1. Co6ZrVGe5 in P-6m2: DFT-PBEsol cell volume per atom 13 A^3/atom
2. In3GaN4 in P-43m: DFT-PBEsol cell volume per atom 14 A^3/atom